[r2SCAN molecular dynamics] hydroxylated α-Al2O3(0001), with 15.3 bridging OH per nm², then modified (added HF: 0.7 per nm²), recoil ejection of F from the surface, 1.37 nm² slab at 0 K, F launched along the outward normal from 3.22 Å below the top atom, 2 bonds to substrate Al (remark: not checked against measurements; it probably comes clear as an ion, and the cost of making it neutral is counted; from the kinematics of one elastic head-on hit from behind, so not a sputtering threshold): minimum He ion energy to give the threshold recoil = 16.5 eV, minimum Ne ion energy to give the threshold recoil = 9.49 eV, minimum Ar ion energy to give the threshold recoil = 10.8 eV, minimum Kr ion energy to give the threshold recoil = 15.7 eV, minimum Xe ion energy to give the threshold recoil = 21.5 eV, minimum electron energy to give the threshold recoil = 76.3 keV
[r2SCAN molecular dynamics] Cu(100), with half a layer of Cl in fourfold hollows (c(2×2)), recoil ejection of Cu from the surface, Cu given momentum along the outward surface normal, 8 Cu-Cu and 2 Cu-Cl bonds to the rest of the surface, Δz = 1.66 Å below the highest atom, 1.01 nm² cell, 0 K (remark: this method missed its lab check on differences between elements' cohesive energies; it passes close to another atom; from the kinematics of one elastic head-on hit from behind, so not a sputtering threshold): minimum He ion energy to give the threshold recoil = 29.4 eV, minimum Ne ion energy to give the threshold recoil = 8.96 eV, minimum Ar ion energy to give the threshold recoil = 6.91 eV, minimum Kr ion energy to give the threshold recoil = 6.68 eV, minimum Xe ion energy to give the threshold recoil = 7.45 eV, minimum electron energy to give the threshold recoil = 164 keV